tetragonal titanium tantalum nitride TiTaN2 (I41/amd, No. 141), one H atom captured by the N monovacancy, 3 Ti and 3 Ta around the hydrogen atom by RPBE on rescaled r²SCAN geometries (remark: not checked against measurements; the real crystal is probably full of vacancies, unlike this ideal one) → Eb of interstitial H to the vacancy (no ZPE, Eb > 0 for attraction) 2.41 eV, H–vacancy binding energy (relative to interstitial H, positive for attraction, with r2SCAN ZPE correction) 2.51 eV